| Compound | Symmetry | Theory | Remark | Result |
|---|---|---|---|---|
| TaTi₂O₆ | C2/m | r²SCAN+U | - | largest atomic moment 0.34 μB; magnetisation 0.00 T; lead of parallel spins over the best other order -2 meV per magnetic atom |
| Cu₃BSe₄ | I4̄2m | HSEsol | - | largest atomic moment 0.10 μB; magnetisation 0.05 T |
| Ba3Sr15Ni2 | R3m | DFT (r2SCAN) | - | largest atomic moment 0.14 μB; magnetisation 0.01 T |
| OsBr₂Cl₂ | P3̄1m | DFT (r2SCAN) | - | largest atomic moment 1.28 μB; magnetisation 0.00 T; lead of parallel spins over the best other order -55 meV per magnetic atom |
| Ni₂CdF₇ | P2₁/c | r²SCAN+U | - | largest atomic moment 1.68 μB; magnetisation 0.28 T |
| MnBO₃ | C2/c | hybrid DFT (HSE06) | - | largest atomic moment 3.32 μB; magnetisation 0.00 T; lead of parallel spins over the best other order -12 meV per magnetic atom |
| Cu₃Cl₄ | P4̄3m | DFT (r2SCAN) | - | largest atomic moment 0.25 μB; magnetisation 0.08 T; size of the spin polarisation at Fermi level 85 %; lead of parallel spins over the best other order 5.5 meV per magnetic atom |
| Sc2FeSi2 | C2/m | DFT (r2SCAN) | - | largest atomic moment 1.90 μB; magnetisation 0.00 T; size of the spin polarisation at Fermi level 0.0 %; lead of parallel spins over the best other order -69 meV per magnetic atom |
| GdNaF₄ | I4₁/amd | DFT (PBE) | - | largest atomic moment 6.83 μB; magnetisation 0.00 T; lead of parallel spins over the best other order 0.0 meV per magnetic atom |
| LaVOSe2 | C2/m | r²SCAN+rVV10 | - | largest atomic moment 1.85 μB; magnetisation 0.00 T; lead of parallel spins over the best other order -63 meV per magnetic atom |
| Ni₅Sr | F4̄3m | DFT (r2SCAN) | - | largest atomic moment 1.11 μB; magnetisation 0.46 T; size of the spin polarisation at Fermi level 79 %; lead of parallel spins over the best other order 39 meV per magnetic atom |
| CsAgUS3 | Cmcm | r²SCAN+rVV10 | - | largest atomic moment 1.94 μB; magnetisation 0.14 T |
| CuMn2F6 | C2/m | DFT (r2SCAN) | - | largest atomic moment 4.11 μB; magnetisation 0.96 T; lead of parallel spins over the best other order 10.1 meV per magnetic atom |
| Mn₂RbAs₂H | I4mm | DFT (r2SCAN) | - | largest atomic moment 3.95 μB; magnetisation 0.00 T; lead of parallel spins over the best other order -449 meV per magnetic atom |
| Rh₃MnAs | P4/nmm | DFT (PBE) | - | largest atomic moment 3.28 μB; magnetisation 0.00 T; size of the spin polarisation at Fermi level 0.0 %; lead of parallel spins over the best other order -203 meV per magnetic atom |
| UBa₂TlO₆ | Fm3̄m | r²SCAN+U | - | largest atomic moment 0.88 μB; magnetisation 0.00 T; lead of parallel spins over the best other order -3 meV per magnetic atom |
| GdNaCl₄ | P1̄ | DFT (r2SCAN) | - | largest atomic moment 6.94 μB; magnetisation 0.53 T; lead of parallel spins over the best other order 0.0 meV per magnetic atom |
| CoGeWO₆ | P4₂nm | r²SCAN+U | - | largest atomic moment 2.60 μB; magnetisation 0.00 T; lead of parallel spins over the best other order -3 meV per magnetic atom |
| TiRbCl₃ | P6₃/mmc | r²SCAN+rVV10 | - | largest atomic moment 1.33 μB; magnetisation 0.00 T |
| orthorhombic CoYbO₃ | - | r²SCAN+U | the magnetic order is undecided | largest atomic moment 0.94 μB; magnetisation 0.23 T |
| FeOBr | Pca2₁ | r²SCAN+U | - | largest atomic moment 3.71 μB; magnetisation 0.00 T; lead of parallel spins over the best other order -189 meV per magnetic atom |
| Mn₄K₂S₅ | C2/m | DFT (r2SCAN) | - | largest atomic moment 3.94 μB; magnetisation 0.00 T |
| MnCd₃Te₄ | Pmn2₁ | hybrid DFT (HSE06) | - | largest atomic moment 4.52 μB; magnetisation 0.00 T |
| PbMnO₄B | Pnma | r²SCAN+U | - | largest atomic moment 3.33 μB; magnetisation 0.53 T; lead of parallel spins over the best other order 4 meV per magnetic atom |